DFT results

With PBEsol+DMFT, we obtain for orthorhombic MoIrGeSi (Cmmm) a max. long-lived d moment (PM state) of 0.119 μ_B, a maximum instantaneous local moment of a d shell of 1.720 μ_B and a mass enhancement m*/m of 1.075.
With AM05, we obtain for orthorhombic V₂Ni₂PtPd (Pmm2) (-1.5% biaxial strain in the (100) plane) an atomic volume of 12.3 Å³ per atom.